compound, symmetry, functional, result
GeV4Te8, "F-43m, cubic", r²SCAN+rVV10, plasma frequency 1.55 eV; rms Fermi velocity 1.43 ×10⁵ m/s; resistivity times mean free path 56.7 ×10⁻¹⁶ Ω m²; spin polarisation of current -45 %
Ta4Nb5W, "P4/mmm, tetragonal", r²SCAN, plasma frequency 7.69 eV; rms Fermi velocity 5.77 ×10⁵ m/s; resistivity times mean free path 5.13 ×10⁻¹⁶ Ω m²; lowest plasma frequency 6.51 eV; highest plasma frequency 8.22 eV; resistivity times mean free path along best axis 4.42 ×10⁻¹⁶ Ω m²
TaMoPt2, "P4/mmm, tetragonal", r²SCAN, plasma frequency 5.37 eV; rms Fermi velocity 4.34 ×10⁵ m/s; resistivity times mean free path 8.75 ×10⁻¹⁶ Ω m²; lowest plasma frequency 4.90 eV; highest plasma frequency 5.59 eV; resistivity times mean free path along best axis 8.19 ×10⁻¹⁶ Ω m²
BaPdBi, P-6m2, r²SCAN+rVV10, plasma frequency 4.01 eV; rms Fermi velocity 5.24 ×10⁵ m/s; resistivity times mean free path 18.4 ×10⁻¹⁶ Ω m²; lowest plasma frequency 2.00 eV; highest plasma frequency 4.70 eV; resistivity times mean free path along best axis 14.4 ×10⁻¹⁶ Ω m²
ZrNi4Ir, "F-43m, cubic", r²SCAN, plasma frequency 3.01 eV; rms Fermi velocity 2.50 ×10⁵ m/s; resistivity times mean free path 14.7 ×10⁻¹⁶ Ω m²; spin polarisation of current 11 %
CaRh2IrGa4, R-3m, r²SCAN, plasma frequency 3.88 eV; rms Fermi velocity 4.81 ×10⁵ m/s; resistivity times mean free path 19.1 ×10⁻¹⁶ Ω m²; lowest plasma frequency 1.29 eV; highest plasma frequency 4.66 eV; resistivity times mean free path along best axis 13.4 ×10⁻¹⁶ Ω m²
BaPtP, P-6m2, r²SCAN, plasma frequency 4.66 eV; rms Fermi velocity 6.77 ×10⁵ m/s; resistivity times mean free path 17.2 ×10⁻¹⁶ Ω m²; lowest plasma frequency 1.13 eV; highest plasma frequency 5.65 eV; resistivity times mean free path along best axis 12.1 ×10⁻¹⁶ Ω m²
Rh2Pd2Pt, "Cmcm, orthorhombic", r²SCAN, plasma frequency 5.60 eV; rms Fermi velocity 3.44 ×10⁵ m/s; resistivity times mean free path 6.25 ×10⁻¹⁶ Ω m²; lowest plasma frequency 4.57 eV; highest plasma frequency 6.25 eV; resistivity times mean free path along best axis 5.13 ×10⁻¹⁶ Ω m²
Sr2Au6Sn3, "P-62m, hexagonal", r²SCAN, plasma frequency 3.58 eV; rms Fermi velocity 5.40 ×10⁵ m/s; resistivity times mean free path 24.2 ×10⁻¹⁶ Ω m²; lowest plasma frequency 3.01 eV; highest plasma frequency 4.49 eV; resistivity times mean free path along best axis 16.6 ×10⁻¹⁶ Ω m²
W2IrPt, "Pmm2, orthorhombic", r²SCAN, plasma frequency 5.47 eV; rms Fermi velocity 6.21 ×10⁵ m/s; resistivity times mean free path 10.5 ×10⁻¹⁶ Ω m²; lowest plasma frequency 4.03 eV; highest plasma frequency 6.48 eV; resistivity times mean free path along best axis 7.91 ×10⁻¹⁶ Ω m²
Ag2(O2)F3, "P-1, triclinic", r²SCAN, plasma frequency 0.58 eV; rms Fermi velocity 1.80 ×10⁵ m/s; resistivity times mean free path 279 ×10⁻¹⁶ Ω m²; lowest plasma frequency 0.13 eV; highest plasma frequency 0.95 eV; resistivity times mean free path along best axis 112 ×10⁻¹⁶ Ω m²
Ca2RhSi, "R3m, rhombohedral", r²SCAN+rVV10, plasma frequency 4.33 eV; rms Fermi velocity 5.36 ×10⁵ m/s; resistivity times mean free path 15.2 ×10⁻¹⁶ Ω m²; lowest plasma frequency 2.91 eV; highest plasma frequency 4.90 eV; resistivity times mean free path along best axis 12.5 ×10⁻¹⁶ Ω m²
Hf6PdCu, "I4/mmm, tetragonal", r²SCAN, plasma frequency 3.05 eV; rms Fermi velocity 3.07 ×10⁵ m/s; resistivity times mean free path 18.3 ×10⁻¹⁶ Ω m²; lowest plasma frequency 2.85 eV; highest plasma frequency 3.15 eV; resistivity times mean free path along best axis 16.7 ×10⁻¹⁶ Ω m²
Zr2Ru3Ga2, "C2/m, monoclinic", r²SCAN, plasma frequency 3.07 eV; rms Fermi velocity 3.21 ×10⁵ m/s; resistivity times mean free path 18.7 ×10⁻¹⁶ Ω m²; lowest plasma frequency 2.39 eV; highest plasma frequency 3.90 eV; resistivity times mean free path along best axis 12.2 ×10⁻¹⁶ Ω m²
CaNi4In6, I-42m, r²SCAN, plasma frequency 2.29 eV; rms Fermi velocity 2.78 ×10⁵ m/s; resistivity times mean free path 27.4 ×10⁻¹⁶ Ω m²; lowest plasma frequency 2.19 eV; highest plasma frequency 2.34 eV; resistivity times mean free path along best axis 26.7 ×10⁻¹⁶ Ω m²
Sr4AuIn3, "P4/mmm, tetragonal", r²SCAN, plasma frequency 4.75 eV; rms Fermi velocity 7.26 ×10⁵ m/s; resistivity times mean free path 17.3 ×10⁻¹⁶ Ω m²; lowest plasma frequency 4.07 eV; highest plasma frequency 5.05 eV; resistivity times mean free path along best axis 15.2 ×10⁻¹⁶ Ω m²
Sc2Ni3Ga, "P63/mmc, hexagonal", r²SCAN, plasma frequency 3.34 eV; rms Fermi velocity 3.14 ×10⁵ m/s; resistivity times mean free path 14.6 ×10⁻¹⁶ Ω m²; lowest plasma frequency 2.84 eV; highest plasma frequency 4.15 eV; resistivity times mean free path along best axis 9.56 ×10⁻¹⁶ Ω m²
Mg2Ir3Si, "Cmmm, orthorhombic", r²SCAN, plasma frequency 5.78 eV; rms Fermi velocity 10.1 ×10⁵ m/s; resistivity times mean free path 15.1 ×10⁻¹⁶ Ω m²; lowest plasma frequency 5.39 eV; highest plasma frequency 6.06 eV; resistivity times mean free path along best axis 13.6 ×10⁻¹⁶ Ω m²
W3Mo9Ge4, Pm, r²SCAN, plasma frequency 5.48 eV; rms Fermi velocity 6.19 ×10⁵ m/s; resistivity times mean free path 10.4 ×10⁻¹⁶ Ω m²; lowest plasma frequency 5.10 eV; highest plasma frequency 5.77 eV; resistivity times mean free path along best axis 9.36 ×10⁻¹⁶ Ω m²
Y8GeAs3Se4, "R-3m, rhombohedral", r²SCAN, plasma frequency 4.34 eV; rms Fermi velocity 7.85 ×10⁵ m/s; resistivity times mean free path 21.1 ×10⁻¹⁶ Ω m²; lowest plasma frequency 4.14 eV; highest plasma frequency 4.43 eV; resistivity times mean free path along best axis 20.6 ×10⁻¹⁶ Ω m²
Hf6ON2, P-31m, r²SCAN, plasma frequency 2.59 eV; rms Fermi velocity 2.45 ×10⁵ m/s; resistivity times mean free path 19.8 ×10⁻¹⁶ Ω m²; lowest plasma frequency 2.50 eV; highest plasma frequency 2.63 eV; resistivity times mean free path along best axis 19.7 ×10⁻¹⁶ Ω m²
SrMg6Sn2, "P4/mmm, tetragonal", r²SCAN, plasma frequency 4.67 eV; rms Fermi velocity 8.75 ×10⁵ m/s; resistivity times mean free path 20.5 ×10⁻¹⁶ Ω m²; lowest plasma frequency 4.54 eV; highest plasma frequency 4.92 eV; resistivity times mean free path along best axis 19.6 ×10⁻¹⁶ Ω m²
TaVAl2, "I4/mmm, tetragonal", r²SCAN, plasma frequency 4.82 eV; rms Fermi velocity 5.35 ×10⁵ m/s; resistivity times mean free path 12.5 ×10⁻¹⁶ Ω m²; lowest plasma frequency 4.15 eV; highest plasma frequency 5.94 eV; resistivity times mean free path along best axis 9.14 ×10⁻¹⁶ Ω m²
Zr3Ru4P4, "Immm, orthorhombic", r²SCAN, plasma frequency 3.31 eV; rms Fermi velocity 3.98 ×10⁵ m/s; resistivity times mean free path 18.8 ×10⁻¹⁶ Ω m²; lowest plasma frequency 2.36 eV; highest plasma frequency 3.97 eV; resistivity times mean free path along best axis 13.5 ×10⁻¹⁶ Ω m²
BaSrPt2Sn4, "Amm2, orthorhombic", r²SCAN, plasma frequency 4.21 eV; rms Fermi velocity 7.01 ×10⁵ m/s; resistivity times mean free path 20.2 ×10⁻¹⁶ Ω m²; lowest plasma frequency 3.55 eV; highest plasma frequency 4.72 eV; resistivity times mean free path along best axis 15.4 ×10⁻¹⁶ Ω m²
K3Ag2F7, "Ccce, orthorhombic", r²SCAN, plasma frequency 2.43 eV; rms Fermi velocity 4.20 ×10⁵ m/s; resistivity times mean free path 35.9 ×10⁻¹⁶ Ω m²; lowest plasma frequency 0.10 eV; highest plasma frequency 2.99 eV; resistivity times mean free path along best axis 23.8 ×10⁻¹⁶ Ω m²
SrRh12B6, "R-3m, rhombohedral", r²SCAN, plasma frequency 3.17 eV; rms Fermi velocity 2.49 ×10⁵ m/s; resistivity times mean free path 13.9 ×10⁻¹⁶ Ω m²; lowest plasma frequency 2.99 eV; highest plasma frequency 3.51 eV; resistivity times mean free path along best axis 12.5 ×10⁻¹⁶ Ω m²
TaPd9Al2, "P4/mmm, tetragonal", r²SCAN, plasma frequency 3.12 eV; rms Fermi velocity 3.82 ×10⁵ m/s; resistivity times mean free path 22.7 ×10⁻¹⁶ Ω m²; lowest plasma frequency 2.59 eV; highest plasma frequency 3.35 eV; resistivity times mean free path along best axis 21.0 ×10⁻¹⁶ Ω m²
LaYPtZn, "Amm2, orthorhombic", r²SCAN, plasma frequency 3.55 eV; rms Fermi velocity 3.70 ×10⁵ m/s; resistivity times mean free path 15.7 ×10⁻¹⁶ Ω m²; lowest plasma frequency 2.90 eV; highest plasma frequency 4.31 eV; resistivity times mean free path along best axis 11.2 ×10⁻¹⁶ Ω m²
Y2CBi, "R-3m, rhombohedral", r²SCAN, plasma frequency 4.14 eV; rms Fermi velocity 7.27 ×10⁵ m/s; resistivity times mean free path 24.6 ×10⁻¹⁶ Ω m²; lowest plasma frequency 1.20 eV; highest plasma frequency 5.00 eV; resistivity times mean free path along best axis 17.5 ×10⁻¹⁶ Ω m²
CuAuO2, "R-3m, rhombohedral", r²SCAN, plasma frequency 1.35 eV; rms Fermi velocity 2.23 ×10⁵ m/s; resistivity times mean free path 77.4 ×10⁻¹⁶ Ω m²; lowest plasma frequency 0.87 eV; highest plasma frequency 1.54 eV; resistivity times mean free path along best axis 63.9 ×10⁻¹⁶ Ω m²
Pd2SnSb, "Pbcm, orthorhombic", r²SCAN, plasma frequency 5.55 eV; rms Fermi velocity 8.12 ×10⁵ m/s; resistivity times mean free path 13.9 ×10⁻¹⁶ Ω m²; lowest plasma frequency 5.34 eV; highest plasma frequency 5.72 eV; resistivity times mean free path along best axis 13.0 ×10⁻¹⁶ Ω m²